DFT results

## monoclinic ZrO2 (space group P21/c), Ba on Zr's site, charge -1, spin 1/2, about C1 symmetry, nucleus: Zr with 7 O at 1.99 to 2.36 Å, 2.29 Å from the atom with the most spin
hybrid DFT (HSE06) results
remark: this charge is never the stable one; the isotropic part is numerically unsure by about 3 MHz; the isotropic part lacks core polarization
⁹¹Zr isotropic hyperfine coupling constant: 12.9 MHz

## ordered Hf0.5Zr0.5O2 (space group Pc), (Al_Hf + W_Hf) complex, polar orthorhombic phase, Hf and Zr in alternate (001) planes, charge 0, spin 1/2, about C1 symmetry, nucleus: Zr with 7 O at 2.01 to 2.35 Å, 3.46 Å from the atom with the most spin
r2SCAN on HSE06 geometries results
remark: hardly checked against measurements for such a metal; the isotropic part is numerically unsure by about 3 MHz; the isotropic part lacks core polarization; in a test radical the isotropic part was over 25% off the all-electron value
⁹¹Zr isotropic hyperfine coupling constant: -10.2 MHz